Computed values

compound & symmetry & theory & HV (empirical estimate) [GPa] & vL (polycrystal) [km/s] & polycrystalline transverse sound velocity [km/s] & θD from the mean sound velocity [K] \\
\hline
In4As3Sb & P-43m & PET-MAD-S 1.6 (machine-learned potential) & 3.378 & 3.819 & 2.002 & 214.6 \\
ordered Al0.25In0.75N & P-43m & PET-OMat-S (machine-learned potential) & 10.54 & 6.109 & 3.381 & 459.5 \\
ordered GaSb0.25As0.75 & P-43m & LDA & 6.071 & 4.674 & 2.702 & 311.4 \\
ordered Sn0.1Ge0.1Si0.8 & P1 & PBEsol & 8.298 & 6.986 & 4.132 & 490.4 \\
In3Al3P3Sb2As & Pmm2 & PBE & 4.553 & 4.697 & 2.638 & 292.3 \\
B2PN & Cm & GFN1-xTB (tight binding) & 27.09 & 12.30 & 7.595 & 1204 \\
SnGe5C6 & P31m & PBEsol & 20.98 & 7.666 & 4.756 & 673.0 \\
In4AsP3 & P-43m & PBEsol & 4.643 & 4.578 & 2.481 & 278.0 \\
Ge3C5 & P-43m & GFN1-xTB (tight binding) & 21.50 & 8.525 & 5.056 & 764.8 \\
AlGa2B3P6 & Cm & PBE & 11.38 & 7.846 & 4.779 & 622.0 \\
Al3In2GaN6 & P1 & PBE & 13.86 & 7.436 & 4.204 & 601.9 \\
Al3InAsSb3 & R3m & PBEsol & 4.266 & 4.476 & 2.479 & 268.5 \\